DFT results

an unsupported (01-12) slab of corundum-type α-Al2O3 (space group R-3c) containing 8 cation layers (indices on the 4.8×4.8×13.0 Å cell, (2×2) cell, no passivation, 2 Mg_Al and 1 V_O per 97 Å² supercell, dopants in the top cation layer) was studied in r2SCAN+rVV10 (remark: not checked against measurements), where its solution energy (taking up rock-salt MgO and giving off corundum) equals 0.357 eV per Mg and its change on doping in the vacuum-level step (face near the dopants minus far face) equals -0.48 eV.
Within r2SCAN+rVV10, a free-standing (001) slab of polar orthorhombic (Pca21) HfO2 with 6 cation layers (polar axis c, each 1 by 2 cell of 52 Å² takes up 2 OH⁻ on the positive face and as many H⁺ on the negative, and has 1 O vacancy plus mid-film doping with 1 Mg for Hf) (remark: not checked against measurements; the doped film is only metastable; includes a lasting rearrangement of the host; includes a rearrangement of a face) is found to have a solution energy (taking up rock-salt MgO and giving off monoclinic HfO2) of 0.543 eV per Mg.